Calculated properties

C<sub>10</sub>H<sub>7</sub>Sb<sub>3</sub> (#2) (pressure: 1.5 GPa) was studied in rVV10, where its unit cell dimension a equals 7.421 Å, its lattice constant b equals 7.478 Å, its mass density equals 3.035 g/cm³, its mean NN distance equals 1.357 Å, its smallest first-neighbour distance of carbon equals 1.088 Å and its first-shell C bond distance (max.) equals 1.435 Å. Within r2SCAN meta-GGA, AuCuIn<sub>2</sub>Bi<sub>4</sub> (#156) is found to have a unit cell dimension a of 4.528 Å, a c-axis length of 12.39 Å, a mass density of 10.01 g/cm³ and a mean NN distance of 2.926 Å. Within GGA-PBEsol, U<sub>2</sub>OsC<sub>2</sub> (#139) (under biaxial strain of +3.6% in the (001) plane) is found to have a unit cell dimension a of 3.535 Å, a c-axis length of 12.13 Å, a mass density of 15.12 g/cm³, a mean NN distance of 2.139 Å, a smallest first-neighbour distance of carbon of 2.080 Å and a first-shell C bond distance (max.) of 2.521 Å. Measurements on unstrained U2OsC2 (filled MoSi2 type, I4/mmm) find a = 3.46, c = 12.58 Å. Within r2SCAN meta-GGA, NiAl5 (P-3m1) is found to have a unit cell dimension a of 2.795 Å, a c-axis length of 13.00 Å, a mass density of 3.654 g/cm³ and a mean NN distance of 2.626 Å. C<sub>6</sub>F<sub>8</sub>O<sub>4</sub> (#2) (pressure: 6 GPa) was studied in rVV10, where its unit cell dimension a equals 4.168 Å, its lattice constant b equals 4.734 Å, its c-axis length equals 8.992 Å, its mass density equals 2.769 g/cm³, its mean NN distance equals 1.315 Å and its smallest first-neighbour distance of carbon equals 1.201 Å. Tl<sub>2</sub>SnF<sub>6</sub> (#225) was studied in r2SCAN meta-GGA, where its unit cell dimension a equals 8.654 Å, its mass density equals 6.575 g/cm³ and its mean NN distance equals 2.222 Å. Within r2SCAN meta-GGA, Pt<sub>2</sub>In (#194) (pressure: 15 GPa) is found to have a unit cell dimension a of 4.456 Å, a c-axis length of 5.518 Å, a mass density of 17.67 g/cm³, a mean NN distance of 2.635 Å and a minimum distance from Pt to any other atom of 2.573 Å. Within r2SCAN meta-GGA, SrLaAgZn (Pm) (Pm order with 50% unlike pairs) is found to have a unit cell dimension a of 4.041 Å, a lattice constant b of 4.861 Å, a c-axis length of 6.202 Å, a mass density of 5.677 g/cm³ and a mean NN distance of 3.062 Å.